Formula & Space group & Case & Functional & Remark & Result & experimental value \\
\hline
Sr2ZrPbO6 & P4/m & on the lattice of Sr2ZrSnO6 & vdW-DF-C09 & - & hole mass (harmonic mean over directions) 1.285 m_e & - \\
TiO2 & Pnma & +0.75% shear strain between [100] and [010] & PBEsol+U & - & hole mass (harmonic mean over directions) 3.003 m_e & unstrained TiO2 (anatase, I41/amd): hole mass = 0.8 m_e (298 K) \\
Bi2OSCl2 & P-4m2 & - & PBE+D3(BJ) & doubtful & hole mass (harmonic mean over directions) 0.737 m_e & - \\
InAlN$_2$ & P3m1, #156 & +1.5% biaxial strain in the (0001) plane & GGA-PBEsol & - & hole mass (harmonic mean over directions) 0.401 m_e; energy relative to the unstrained cell 5.384 meV/atom; mean in-plane stress, positive in tension 4.332 GPa & - \\
Sn$_2$S$_3$Se & Pm, #6 & +2% biaxial strain in the (100) plane & LDA & - & hole mass (harmonic mean over directions) 0.493 m_e; energy relative to the unstrained cell 7.550 meV/atom; mean in-plane stress, positive in tension 2.589 GPa & - \\
Al6P5As & P3m1 & at 3 GPa & GGA-PBE & - & hole mass (harmonic mean over directions) 0.398 m_e & - \\
Pb$_2$TiZrO$_6$ & P4/mmm, #123 & - & LDA & - & hole mass (harmonic mean over directions) 0.413 m_e & - \\
indium gallium aluminum nitride InGaAl2N4 & P-42m & -0.8% uniaxial strain along [001] & GGA-PBEsol & - & hole mass (harmonic mean over directions) 0.487 m_e; energy relative to the unstrained cell 0.347 meV/atom; uniaxial stress, positive in tension -1.090 GPa & - \\
H12CuGeN2O6 & P-1 & - & r2SCAN+D3(BJ) & - & hole mass (harmonic mean over directions) 2.148 m_e; largest spin moment on one atom 0.644 μB & - \\
Pb$_2$HfTiO$_6$ & I4mm, #107 & at 5 GPa & r²SCAN & - & hole mass (harmonic mean over directions) 0.508 m_e & - \\
HfZr$_2$GeO$_8$ & Imm2, #44 & - & GLLB-SC & - & hole mass (harmonic mean over directions) 2.401 m_e & - \\
SnSi$_2$O$_6$ & C222, #21 & at 2 GPa & GGA-PBEsol & doubtful & hole mass (harmonic mean over directions) 1.791 m_e & - \\